Computed values

DyRhIn5 (P4/mmm)
functional: r2SCAN
ρ: 8.75 g/cm3
energy above the lowest-energy combination of other phases: -24 meV per atom
total DOS at the Fermi energy: 0.33 per eV per atom